DFT results

ωB97X-D3(BJ) gives gaseous MoSF2 (name: difluorosulfidomolybdenum) a Mo-S distance of 2.074 Å, a Mo-F distance (center to ligand) of 1.864 Å, a F-Mo-F angle of 119 degrees and a F-Mo-S angle of 120 degrees. ωB97X-D3(BJ) predicts that gaseous MoSF3⁺ (singlet, cation of: trifluorosulfidomolybdenum) has a Mo-S distance of 2.017 Å, a Mo-F distance (center to ligand) of 1.780 Å, a F-Mo-F angle of 113 degrees and a F-Mo-S angle of 106 degrees. ωB97X-D3(BJ) gives gaseous MoSCl3⁺ (singlet, cation of: trichlorosulfidomolybdenum) a Mo-S distance of 2.021 Å, a Mo-Cl distance (center to ligand) of 2.163 Å, a smallest Cl-Mo-Cl angle of 111 degrees, a largest Cl-Mo-Cl angle of 112 degrees and a Cl-Mo-S angle of 107 degrees. ωB97X-D3(BJ) predicts that gaseous MoSF3⁻ (triplet, anion of: trifluorosulfidomolybdenum) has a Mo-S distance of 2.150 Å, a shortest Mo-F distance (center to ligand) of 1.916 Å, a longest Mo-F distance (center to ligand) of 1.932 Å, a smallest F-Mo-F angle of 95 degrees, a largest F-Mo-F angle of 117 degrees and a smallest F-Mo-S angle of 114 degrees.